- Mn3WO6 in R-3, uniaxial [11-20] strain of -1.5%, laterally clamped: DFT (r2SCAN) (remark: not the ground state) mean distance to the nearest neighbour 1.967 Å, shortest distance from O to its first shell of neighbours 1.928 Å, longest distance from O to its first shell of neighbours 2.328 Å
- BaBi2Se6 in P-31m: MACE-MPA-0 (machine-learned potential) lowest optical phonon at the zone centre (negative if imaginary) -82.01 cm⁻¹
- SrAg2Te2 in C2/c: HISS bulk modulus 33 GPa
- MnRhCoGe in F-43m, -2% [111] uniaxial strain: DFT-PBEsol orbital moment of the most magnetic element 0.021 μB, energy relative to the unstrained cell 4.873 meV/atom, uniaxial stress, positive in tension -6.398 GPa
- YZn2Tl in Cmcm: DFT (r2SCAN) energy of formation -0.33 eV/atom
- CdAl2GeO6 in P-3m1: rev-vdW-DF2 reflectance at 589 nm 10.67 %, refractive index at 589 nm 1.968, extinction coefficient at 589 nm 0.050, refractive index at 193 nm 2.183, extinction coefficient at 193 nm 0.530
- MgMnSn in P4/nmm, nonmagnetic calculation: v2-sregTM density of states within about 0.4 eV of the Fermi level 1.202 states/eV per atom
- Se2S in P21, 8 GPa: HSE06+D3 theoretical band gap 1.94 eV